First-principles data

Within r2SCAN+rVV10, one Zn atom on free-standing monolayer graphene with a pore from four removed atoms (one C and its three nearest neighbours) edged by 6 atoms each bearing one H (at the saddle point for penetration through the sheet) is found to have a shortest zinc–hydrogen distance of 2.27 Å.